Hf4MnCu [P4/mmm] | DFT-r2SCAN | magnetisation μ<sub>0M</sub> 0.36 T | spin polarisation at the Fermi level -37 %
Pd<sub>8</sub>RhV<sub>2</sub> [C2/m] | DFT-r2SCAN | magnetisation μ<sub>0M</sub> 0.19 T | spin polarisation at the Fermi level 42 %
IrRu<sub>2</sub>V [Imm2] | DFT-r2SCAN | magnetisation μ<sub>0M</sub> 0.051 T | spin polarisation at the Fermi level 6 %
AuCuNiPd [I-4m2] | DFT-r2SCAN | magnetisation μ<sub>0M</sub> 0.21 T | spin polarisation at the Fermi level -56 %
Na3HgF6 [R3] | DFT-r2SCAN | magnetisation μ<sub>0M</sub> 0.082 T | spin polarisation at the Fermi level -100 %
Co<sub>2</sub>FeTi [Fm-3m] | DFT-r2SCAN | magnetisation μ<sub>0M</sub> 1.35 T | spin polarisation at the Fermi level 56 %
In<sub>2</sub>O<sub>6</sub>VZn [P1] | r²SCAN+U | magnetisation μ<sub>0M</sub> 0.10 T
Cs2Cr(NO3)5 [P3221] | r²SCAN+U | magnetisation μ<sub>0M</sub> 0.097 T